Calculated properties

formula, case, method, remark, Arrhenius activation energy of the surface reaction starting from the adsorbed state at 250 °C [eV], log10 of the rate constant from the adsorbed state in s⁻¹ at 250 °C, log10 of the reaction probability at 250 °C
clean W(110), "reaction Hf(MeCp)2Me(OMe) → C14H19HfO* + H* (by C-H scission; Hf(MeCp)2Me(OMe) = methoxo(methyl)bis(methylcyclopentadienyl)hafnium) at a full inhibitor layer of trimethoxy(propyl)silane (bound by Si(nPr)(OMe)3 → SiC5H13O2* + CH2O* + ½ H2; 2.0 per nm²), 1.48 nm² cell, gas at 10 Pa", transition-state theory on optB88-vdW//r²SCAN+rVV10, not checked against measurements; the reference layer relaxed to a lower form; with estimated vibrations, 1.83, -7.0, -13.5